Calculated properties

Mn6RhAl3 (R-3m, No. 166) by DFT-r2SCAN → density 6.01 g/cm³, cohesive energy 3.89 eV/atom, states at Fermi level 0.63 per eV per atom
CaZnOS (P63mc, No. 186) by r2SCAN+rVV10 → density 3.74 g/cm³, energy above competing phases 9 meV/atom, cohesive energy 4.57 eV/atom; vs observed: density = 3.66 g/cm³ (hexagonal, calculated from lattice parameters)
RbSbO2 (C2/c, No. 15) by r2SCAN+rVV10 → density 4.92 g/cm³, energy above competing phases -41 meV/atom, cohesive energy 4.01 eV/atom
Lu2Cr15Al2 (R-3m, No. 166) by DFT-PBE → density 7.60 g/cm³, energy above competing phases 234 meV/atom, cohesive energy 3.90 eV/atom, states at Fermi level 0.78 per eV per atom
Na3BO3 (Pmmn, No. 59) by DFT-r2SCAN → density 2.53 g/cm³, energy above competing phases 35 meV/atom, cohesive energy 4.67 eV/atom
CaCu2S2 (Pnnm, No. 58) by DFT-r2SCAN → density 4.25 g/cm³, energy above competing phases 50 meV/atom, cohesive energy 4.22 eV/atom
Ba2CeSbO6 (C2/m, No. 12) by DFT-r2SCAN → density 6.60 g/cm³, energy above competing phases 7 meV/atom, cohesive energy 5.63 eV/atom
hcp FeH by DFT-r2SCAN → density 6.93 g/cm³, energy above competing phases 73 meV/atom, cohesive energy 3.43 eV/atom, states at Fermi level 0.39 per eV per atom
Tl2YBiSe4 (C2/c, No. 15) by r2SCAN+rVV10 → density 7.30 g/cm³, energy above competing phases 2 meV/atom, cohesive energy 3.85 eV/atom
Co2PdPt (I-4) by DFT-r2SCAN → density 13.14 g/cm³, energy above competing phases 86 meV/atom, cohesive energy 4.82 eV/atom, states at Fermi level 0.81 per eV per atom
RbNaTe (Pbca, No. 61) by DFT-r2SCAN → density 3.61 g/cm³, energy above competing phases 45 meV/atom, cohesive energy 2.53 eV/atom
Hf3O4F4 (Cmmm, No. 65) by DFT-r2SCAN → density 7.53 g/cm³, energy above competing phases 24 meV/atom, cohesive energy 6.99 eV/atom
TlCrCl3 (C2/c, No. 15) by r2SCAN+U → density 4.82 g/cm³, energy above competing phases -5 meV/atom
NaInSn (P3112, No. 151), ISPIN = 1 by DFT-r2SCAN → density 5.03 g/cm³, cohesive energy 2.46 eV/atom, states at Fermi level 0.082 per eV per atom
PdTiF6 (R-3) by DFT-r2SCAN → density 4.11 g/cm³, energy above competing phases -34 meV/atom, cohesive energy 4.58 eV/atom
YTiGe (P4/nmm) by DFT-PBE → density 5.48 g/cm³, energy above competing phases -19 meV/atom, cohesive energy 5.12 eV/atom, states at Fermi level 0.73 per eV per atom